crystal, space group, case, method, magnetic moment [μ_B/atom]
AgCo, "P-6m2, No. 187", "(11-20) surface plane, 8.0 Å film", DFT (PBE), 0.8
tetragonal Fe2B, -, "(101) surface plane, 4.8 Å film", DFT (PBEsol), 1.4
HfTiV2O8, Pm, -, LAK, 0.2
Co3SrBa2O6, "C2, No. 5", -, DFT (LDA), 0.7
bcc Fe, Im-3m, "(111) surface, 8.2 Å film", DFT (LDA), 2.5
rutile VO2, P42/mnm, "(001) surface, 5.7 Å film", DFT (r2SCAN), 0.3
Co7Fe, "P-6m2, No. 187", -, DFT (PBE), 1.7
WVO4, Cmmm, "(010) surface, 6.9 Å film", DFT (PBE), 0.4